Computed values

crystal & space group & functional & 400–700 nm absorption cross section per volume of a sphere in water in the small-particle limit [μm²/μm³] & 700–1350 nm absorption cross section per volume of a sphere in water in the small-particle limit [μm²/μm³] \\
\hline
Ca$_{3}$Ge$_{3}$Ir$_{2}$ & Cmcm & DFT (r2SCAN) & 21 & 7.9 \\
C$_{3}$In$_{2}$Ti$_{5}$ & R$\bar{3}$m & DFT (r2SCAN) & 13 & 5.3 \\
Ga$_{2}$In$_{2}$Pd$_{3}$ & Immm & DFT (r2SCAN) & 21 & 5.5 \\
MgAg3Au & Cmcm & DFT (r2SCAN) & 36 & 1.1 \\
CoTaZn & Cmcm & DFT (r2SCAN) & 11 & 4.6 \\
MoN & P6$_{3}$/mmc & DFT (r2SCAN) & 20 & 2.8 \\
MgSbSc & P4/nmm & DFT (r2SCAN) & 11 & 4.3 \\
Hf$_{4}$ScZn$_{5}$ & P4/mmm & DFT (r2SCAN) & 14 & 4.0 \\